{"compound": "rhombohedral Co₂AgCu(11-20)", "space_group": "R-3m", "system": "film thickness 7.7 Å", "method": "r²SCAN", "magnetic moment per atom [μB/atom]": 0.95}
{"compound": "CoPt2Ni3", "space_group": "P3m1", "system": "(11-20) surface, 3.9 Å film", "method": "PBEsol", "magnetic moment per atom [μB/atom]": 0.88}
{"compound": "UCuSb2", "space_group": "P4/nmm", "system": "(101) surface, 11.7 Å film", "method": "PBEsol", "magnetic moment per atom [μB/atom]": 0.58}
{"compound": "tetragonal Zr₂TiGa₂(100)", "space_group": "P4/mbm", "system": "film thickness 3.5 Å", "method": "HSE06", "magnetic moment per atom [μB/atom]": 0.68}
{"compound": "tetragonal YCo₂Ga₂(100)", "space_group": "I4/mmm", "system": "film thickness 4.0 Å", "method": "PBEsol", "remark": "doubtful", "magnetic moment per atom [μB/atom]": 0.25}
{"compound": "tetragonal NpS₂", "space_group": "P4/nmm", "method": "LDA", "magnetic moment per atom [μB/atom]": 1.16}
{"compound": "tetragonal LaPdMnGe₂", "space_group": "I-4m2", "method": "r²SCAN", "magnetic moment per atom [μB/atom]": 0.81}
{"compound": "monoclinic Mg₄NiO₅(100)", "space_group": "C2/m", "system": "film thickness 8.6 Å", "method": "HSE06", "magnetic moment per atom [μB/atom]": 0.20}